Calculated properties

| crystal | case | functional | remark | relative energy ΔE of the reactant complex (free gas + empty glass = 0) [eV] |
|---|---|---|---|---|
| amorphous GeS2 | reaction Ge-S + NH3 → Ge-NH2 + H-S of one molecule with one Ge-S bond, at one 2.23 Å bond picked as typical, with the attacked Ge bonded to 4 S, and the leaving S to 2 Ge at an angle of 109° to the bond | r2SCAN on r2SCAN+rVV10 geometries | not checked against measurements; a learned potential made the glass | 0.32 |
| non-crystalline GeSe₂ | reaction Ge-Se + NH3 → Ge-NH2 + H-Se of one molecule with one Ge-Se bond, at one 2.38 Å bond picked as typical, with the attacked Ge bonded to 4 Se, and the leaving Se to 2 Ge at an angle of 80° to the bond | PBE0-D3(BJ) on r2SCAN+rVV10 geometries | not checked against measurements; a learned potential made the glass | -0.52 |